{"compound": "pristine TiN(100)", "system": "reaction Ru(tmm)(CO)3 → Ru(tmm)(CO)2* + CO* (Ru(tmm)(CO)3 = tricarbonyl(trimethylenemethane)ruthenium) at a full inhibitor layer of methanethiol (bound by MeSH → CH3S* + ½ H2; 6.2 per nm²), less one molecule per cell,, A = 1.78 nm², P = 10 Pa", "method": "transition-state theory on r²SCAN+rVV10", "remark": "not checked against measurements; an unconfirmed saddle; other bonds change too; with estimated vibrations", "log10 of the prefactor of the reaction from the adsorbed state in s⁻¹ (250 °C)": 11.3, "log10 of the rate constant of the reaction from the adsorbed state in s⁻¹ (250 °C)": -11.6}
{"compound": "reaction SbHBr2(g) + e⁻ → SbHBr⁺(g) + Br(g) + 2e⁻", "method": "B2GP-PLYP-D3(BJ)//ωB97X-D3(BJ)", "remark": "not checked against measurements", "thermochemical threshold energy at 0 K [eV]": 10.99}
{"compound": "clean Ru(0001) surface", "system": "C atom (bonded to N and 3 C) of intact adsorbed tBuNH2, adsorbate coverage of 0.99 per nm²", "method": "PBEsol ΔSCF on r²SCAN+rVV10 geometries", "remark": "its lab check passed, but had no case like this", "core-level C 1s binding energy (from the Fermi level, calibrated to one measured line) [eV]": 286.37}
{"compound": "substitutional defect Sn_Si in an unsupported MoSi2N4 sheet one monolayer thick", "method": "r²SCAN+rVV10", "most stable charge with Fermi level in mid gap [e]": -1}
{"compound": "corundum (Al2O3)", "system": "Ge_Al-C_Al pair, defect charge +2, C3 point symmetry", "method": "r2SCAN", "mean distance from C to 3 O neighbours (for the defect's C) [Å]": 1.299, "net spin moment [μB]": 0}
{"compound": "gaseous SbMe2F", "method": "PBE0-D3(BJ)", "Sb-C distance (centre to ligand) [Å]": 2.141, "Sb-F distance (centre to ligand) [Å]": 1.931, "intrinsic atomic orbital charge on the central Sb [e]": 1.10, "Bader charge on the central Sb [e]": 1.43}
{"compound": "free pair of neutral helium and argon atoms", "system": "lowest-energy state found, separate α and β spatial orbitals", "method": "scalar-relativistic Hartree-Fock", "remark": "unlike r2SCAN's", "net number of unpaired spins (0.125 Å apart)": 2, "net number of unpaired spins (0.25 Å apart)": 2, "net number of unpaired spins (0.9 Å apart)": 2}
{"compound": "wurtzite AlN doped with B (8.33% of all cation sites), with the dopants filling adjacent c-planes in sequence", "system": "unstressed, Al44B4N48 simulation cell, collective (uniform) polarization switching through a layered hexagonal intermediate structure", "method": "HSE06 on r²SCAN+rVV10 geometries", "remark": "not checked against measurements", "switching barrier [meV per formula unit]": 287.1}
{"compound": "monoclinic ZrO2", "space_group": "#14", "system": "point defect v_O, on O bonded to 4 Zr at 2.21 Å on average, magnetization 1 μB per cell at charge +1 and 0 μB per cell at charge 0, not the lowest-energy form at charge +1", "method": "DD-r²SCAN", "remark": "such values missed their lab check", "relaxation energy (charge +1, from the geometry of charge 0) [eV]": 0.91, "Huang Rhys factor (charge +1, from the geometry of charge 0)": 21, "effective phonon energy (charge +1, along the +1/0 configuration coordinate) [meV]": 36, "relaxation energy (charge 0, from the geometry of charge +1) [eV]": 0.90, "Huang Rhys factor (charge 0, from the geometry of charge +1)": 20, "effective phonon energy (charge 0, along the +1/0 configuration coordinate) [meV]": 36}
{"compound": "gas-phase dissociative electron attachment e⁻ + Ti(MeCp)I3 → Ti(MeCp)I2 + I⁻", "method": "r²SCAN-D4//ωB97X-D3(BJ)", "remark": "not checked against measurements", "thermochemical threshold energy at 0 K [eV]": -0.56}
{"compound": "α-cristobalite SiO2(101) with a surface fluorine density of 4.9 nm⁻²", "system": "etch step (*O)3SiF + ClF3(g) → (*O)2SiF2 + *OClF2 (ClF3 breaking the Si-O back bond), computational cell spanning 1.63 nm² in the surface plane", "method": "HSE06-D3(BJ)//r²SCAN+rVV10", "calculated gap of the thin slab with its surface states (before the step) [eV]": 8.23, "highest occupied level of the slab (before the step, relative to vacuum) [eV]": -10.3, "lowest unoccupied level of the slab (before the step, relative to vacuum) [eV]": -2.07, "calculated gap of the thin slab with its surface states (at the transition state) [eV]": 4.40}
{"compound": "gaseous RhF2(OH)", "system": "name: difluoro(hydroxo)rhodium", "method": "ωB97M-V//ωB97X-D3(BJ)", "electronic energy of the singlet relative to the triplet [eV]": 0.18}
{"compound": "a-InGaZnO4 (cooling rate 270 K/ps)", "system": "O atom (bonded to 2 In, 1 Ga and 1 Zn; 3.72 Å from the defect) at interstitial H (charge +1; as a hydroxyl; nearest metals Zn at 2.4 Å, Zn at 2.6 Å, In at 2.7 Å, Ga at 3.0 Å and In at 3.0 Å)", "method": "r2SCAN", "remark": "not checked against measurements; a learned potential made the glass; includes a lasting rearrangement of the glass; without the cell's charged background, about 0.2 eV higher per unit of positive charge; with the core hole its sign may differ", "initial-state O 1s binding-energy shift (relative to its element's mean in the defect-free film) [eV]": 0.53, "initial-state O 1s binding-energy shift (relative to the same atom without the defect) [eV]": -0.07}
{"compound": "Ba2BiSb2", "space_group": "#71", "system": "crystal structure from r²SCAN, cell edges a, b, c in order of increasing length", "method": "r²SCAN + Boltzmann transport with a constant mean free path", "remark": "not checked against measurements; without dispersion, so weakly bound layers or chains may lie too far apart", "transverse orbital magnetoresistance Δρ/ρ (averaged over three axes, with field times mean free path at 100 T nm) [%]": 2.2, "transverse orbital magnetoresistance Δρ/ρ (averaged over three axes, with field times mean free path at 1000 T nm) [%]": 49, "longitudinal orbital magnetoresistance Δρ/ρ (averaged over three axes, with field times mean free path at 100 T nm) [%]": 1.2, "longitudinal orbital magnetoresistance Δρ/ρ (averaged over three axes, with field times mean free path at 1000 T nm) [%]": 28}
{"compound": "substitutional H on an O site in amorphous indium zinc oxide (In/Zn = 1/2)", "method": "HSE06", "remark": "a learned potential made the glass; not checked against measurements; leaves out levels buried in the valence band; some of its traps are shallow in r2SCAN, and may ionise in a larger cell", "standard deviation over sites of the filled Kohn-Sham defect level (charge -1) [eV]": 0.39}
{"compound": "VN", "space_group": "#187", "system": "H hopping between interstitial positions, highest saddle point for 3D diffusion, H coordinated by 1 N, host N displaced from lattice sites", "method": "r2SCAN", "Bader charge of H [e]": 0.17, "Bader volume of H [Å³]": 1.5}
{"compound": "SiC", "space_group": "P63mc", "system": "4H polytype, in uniaxial strain normal to (0001), lateral lattice held", "method": "r2SCAN", "in-plane normal stress (along [2-1-10], at the highest stress, positive in tension) [GPa]": 2.15, "in-plane normal stress (perpendicular to [2-1-10] in the plane, at the highest stress, positive in tension) [GPa]": 2.15, "shortest Si-C distance (among the unstrained crystal's neighbours, at the highest stress) [Å]": 1.9, "longest Si-C distance (among the unstrained crystal's neighbours, at the highest stress) [Å]": 2.24}
{"compound": "amorphous In-Ga-Zn oxide (In:Ga:Zn = 2:1:2)", "system": "O atom (bonded to 1 In, 1 Ga and 2 Zn; 3.66 Å from the defect) at interstitial H (charge -1; as H on metal; nearest metals Ga at 1.6 Å, Ga at 2.1 Å, Zn at 2.9 Å, Ga at 3.2 Å and Ga at 3.2 Å)", "method": "HSE06 on r²SCAN geometries", "remark": "such values missed their lab check; a learned potential made the glass; usually not the lowest form at this charge", "quadrupole coupling C_Q of ¹⁷O [MHz]": 4.00}
{"compound": "LiPdIn2", "space_group": "#225", "method": "r²SCAN + spin-orbit coupling", "remark": "not checked against measurements", "electron-phonon coupling constant λ": 0.399, "transport electron-phonon coupling constant λ_tr": 0.421, "logarithmic average phonon energy ω_log [meV]": 9.49}
{"compound": "bare W(110)", "system": "reaction C11H19O2* + H2O → Hthd + OH* at a full inhibitor layer of 2,2,6,6-tetramethyl-3,5-heptanedione (enol) (bound by Hthd → C11H19O2* + ½ H2; 1.3 per nm²), 1.48 nm² cell", "method": "RPBE//r²SCAN+rVV10", "remark": "r2SCAN+rVV10 missed its lab check on layers' densities and losses; a higher saddle may lie on the way", "activation barrier (from the adsorbed state) [eV]": 0.72, "transition-state energy (relative to the separated reactants) [eV]": 0.72}
{"compound": "gas-phase dissociation BH3(py) → BH3 + pyridine", "system": "py: pyridine", "method": "ωB97M-V//ωB97X-D3(BJ)", "remark": "not checked against measurements", "bond dissociation energy at 0 K [eV]": 1.34}
{"compound": "H at the Cu(111)/Ti(0001) coincidence interface", "system": "A = 0.66 nm² per solute, coincidence lattice of 4:3 surface meshes, azimuthal rotation 30°, Ti strained by -0.6% and -0.6%", "method": "r2SCAN", "remark": "not checked against measurements; an idealized interface, with no sites tried inside the Ti", "segregation energy from an interstitial site in bulk Cu (negative if bound) (most stable site) [eV]": -0.90}
{"compound": "gas-phase reaction NiBr2 + SiH4 → NiHBr + SiH3Br", "method": "ωB97M-V//PBE0-D3(BJ)", "remark": "not checked against measurements; the saddle lies below the separated products; oxidative addition wasn't searched", "activation enthalpy at 298 K (one step, from separated reactants) [kJ/mol]": 61.5, "Gibbs energy of activation at 298 K and 1 bar (one step, from separated reactants) [kJ/mol]": 94, "Gibbs energy of activation at 500 K and 1 bar (one step, from separated reactants) [kJ/mol]": 117, "Gibbs energy of activation at 700 K and 1 bar (one step, from separated reactants) [kJ/mol]": 139}
{"compound": "Pca2₁ HfO2 with 12.5% In on cation sites, compensated by vacancies on 3.12% of O sites", "system": "unstressed, a single quasi-random Hf28In4O62 supercell, uniform P reversal in which polar and spacer layers trade places", "method": "r2SCAN", "remark": "the same calculation in r2SCAN+rVV10 missed its lab check; real films switch at far lower fields", "intrinsic coercive field from the path's steepest slope (forward) [MV/cm]": 12.3, "intrinsic coercive field from the path's steepest slope (backward) [MV/cm]": 14.8}